Computed values

With rev-vdW-DF2, we obtain for Rb4Na2PdGe2S8 (P-1) a density of 3.23 g/cc and a ΔE vs. competing phases of 11 meV per atom.
With r²SCAN, we obtain for TiW5Ru3Sn (P4/nmm) a density of 14.89 g/cc, an energy of cohesion of 6.84 eV per atom and an electronic density of states at the Fermi level N(EF) of 0.575 per eV per atom.
With r²SCAN, we obtain for KHf4(CN2)2F13 (P-42_1m) a density of 5.41 g/cc, a ΔE vs. competing phases of 56 meV per atom and an energy of cohesion of 5.97 eV per atom.
With r2SCAN+U, we obtain for Ni11O12 (C2/m) a density of 6.46 g/cc, a ΔE vs. competing phases of 28 meV per atom and an electronic density of states at the Fermi level N(EF) of 0.10 per eV per atom.
Calculations on CuSi2 (Fm-3m) with r²SCAN yield a density of 4.50 g/cc, a ΔE vs. competing phases of 287 meV per atom, an energy of cohesion of 4.16 eV per atom and an electronic density of states at the Fermi level N(EF) of 0.31 per eV per atom.
Calculations on Na2ZnSnS4 (Pc) with r2SCAN+rVV10 yield a density of 3.06 g/cc, a ΔE vs. competing phases of 58 meV per atom and an energy of cohesion of 3.43 eV per atom.
Calculations on Ge2Te3 (P-31m) with optB86b-vdW yield a density of 5.97 g/cc, a ΔE vs. competing phases of 48 meV per atom and an electronic density of states at the Fermi level N(EF) of 0.43 per eV per atom.
With r2SCAN+rVV10, we obtain for wurtzite GeSi (P6_3mc) a density of 3.95 g/cc, a ΔE vs. competing phases of 29 meV per atom and an energy of cohesion of 4.41 eV per atom.